Calculated properties

At the a learned potential, at 300 K with vibrations, on a structure that the potential relaxed and DFT didn't level, hexagonal YGaO3 [P63cm, no. 185] shows a mean atomic volume at T = 300 K from a machine-learned force field with lattice vibrations of 12.29 Å³ per atom.
At the perturbation theory (r²SCAN) level, monoclinic BaLaThCuAu2Bi4 [Cc, no. 9] (temperature: 300, bands: hse06, carriers: holes, doping: 19) shows an ε_∞ used in AMSET of 29.6.